## Mg₃Rh₂Cu (space group P4/mmm, #123)
HSE results
computed E_gap: 0.0 eV

## Ta₃MoCo₂ (space group Fmm2, #42)
GGA-PBEsol results
e-ph coupling constant: 0.493
electron mean free path at 300 K: 2.868 nm

## TiZrPbSe6 (space group R3)
rVV10 results
near-Fermi-level density of states (DOS, window half-width ≈ 0.2 eV): 0.825 states/eV per atom

## SrIrNiP₂ (space group I-4m2, #119)
HSE results
remark: without LO-TO splitting
maximum zone-center phonon frequency (no LO-TO splitting): 370 cm⁻¹

## ScTaN₂O (space group Ima2, #46)
WC results
computed smallest valence-to-conduction band gap at the same k-point: 1.222 eV

## HfMoSe3Te (space group P3m1)
rev-vdW-DF2 results
remark: without LO-TO splitting
maximum zone-center phonon frequency (no LO-TO splitting): 288 cm⁻¹

## BaCaZn₂Ge₂ (space group P-3m1, #164)
GGA-PBEsol results
remark: without LO-TO splitting
maximum zone-center phonon frequency (no LO-TO splitting): 216 cm⁻¹

## InAlPSb (space group P3m1, #156)
AFQMC results
E_coh: 3.467 eV/atom